First-principles data

Formula & Symmetry & System & Functional & Remark & Charge-state transition level (2+/+) referenced to the VBM [eV] & Charge-state transition level (2+/+) under the CBM [eV] \\
\hline
cubic scandium oxide & Ia$\bar{3}$ & lanthanum dopant on a scandium site, substitutional site 8a, coordination number 6 with O ligands, mean bond length at the site 2.12 Å & DD-RSH-CAM & less sure for a partly filled d or f shell; the carriers may be the host's own; a charge may not be stable; the host's gap may be too wide & 0.67 & 6.61 \\